Calculated properties

compound; space group; system; theory; electron work function [eV]
GaY₆Te₅(131) slab; C2/m; Y-terminated, with Y₄GaTe₅ beneath; r2SCAN+rVV10; 3.2